Calculated properties

HSE06 gives a thin film exposing the (110) face of TiNb (about 14 Å thick) a computed bandgap of 0.00 eV.
HSE12 gives the (001) surface of ZrPtGa2 (Pnma) (14.8 Å film) a computed bandgap of 0.00 eV.